{"formula": "rutile vanadium(IV) oxide", "sg": "P42/mnm", "case": "S incorporated on the O sublattice (S_O), 1 in 16", "xc": "PBEsol+DMFT", "largest lasting moment of a d shell in the paramagnet [μB]": 1.422, "largest instantaneous moment of a d shell [μB]": 1.920}
{"formula": "Al6NiCo", "sg": "R3m", "xc": "PBEsol+DMFT", "largest lasting moment of a d shell in the paramagnet [μB]": 0.661, "largest instantaneous moment of a d shell [μB]": 1.523}
{"formula": "Co2CaP2", "sg": "P4/nmm", "xc": "PBEsol+DMFT", "largest lasting moment of a d shell in the paramagnet [μB]": 0.246, "largest instantaneous moment of a d shell [μB]": 1.418, "mass enhancement of the quasiparticles": 1.319}
{"formula": "CaLaFe2O6", "sg": "R32", "case": "neutral Fe vacancy, 40-atom cell", "xc": "PBEsol+DMFT", "largest lasting moment of a d shell in the paramagnet [μB]": 4.097, "largest instantaneous moment of a d shell [μB]": 4.210}
{"formula": "Mg2Fe3P", "sg": "R-3m", "xc": "PBEsol+DMFT", "remark": "not the ground state", "largest lasting moment of a d shell in the paramagnet [μB]": 1.342, "largest instantaneous moment of a d shell [μB]": 2.082}
{"formula": "Ag2Cu3Al", "case": "(001) film, about 13 Å thick (on the ordered crystal's own axes), with Co for the outermost Ag", "xc": "PBEsol+DMFT", "largest lasting moment of a d shell in the paramagnet [μB]": 1.364, "largest instantaneous moment of a d shell [μB]": 1.746, "mass enhancement of the quasiparticles": 3.820}
{"formula": "Pd5Fe", "case": "(010) film, about 11 Å thick", "xc": "PBEsol+DMFT", "largest lasting moment of a d shell in the paramagnet [μB]": 3.027, "largest instantaneous moment of a d shell [μB]": 3.131}
{"formula": "Cu4Pd4Mn", "sg": "I4/mmm", "xc": "PBEsol+DMFT", "largest lasting moment of a d shell in the paramagnet [μB]": 3.906, "largest instantaneous moment of a d shell [μB]": 4.003}